Computed values

[LDA] Rb2ReI6 (Fm-3m) (remark: not the ground state): electron effective mass = 0.85 m_e
[PBEsol] Mg4ZnCdO6 (C2): electron effective mass = 0.27 m_e
[r2SCAN] GaBiV2O8 (P-1) (remark: doubtful): electron effective mass = 2.30 m_e
[r2SCAN] CsLi2Sb (Pmmn): electron effective mass = 0.28 m_e
[N12] SbTeBr (P3m1), ultrathin sheet, 2 layers: electron effective mass = 0.22 m_e
[HSE06+D3(BJ)] YHI2 (R3m) (remark: doubtful): electron effective mass = 0.72 m_e
[r²SCAN+D4] MgHgZnTe3 (Cm): electron effective mass = 0.11 m_e
[rev-vdW-DF2] WSSe (Pmma) (remark: doubtful): electron effective mass = 0.48 m_e
[WC] NaCu3ZrTeSeS2 (Cm): electron effective mass = 0.31 m_e
[PBEsol] ordered KSbS0.5Te1.5 (P1): electron effective mass = 0.35 m_e
[rev-vdW-DF2] Ba4Ca5Se3Te6 (C2) (remark: doubtful): electron effective mass = 0.33 m_e
[r2SCAN] K2Na2PbO4 (C2/m): electron effective mass = 0.39 m_e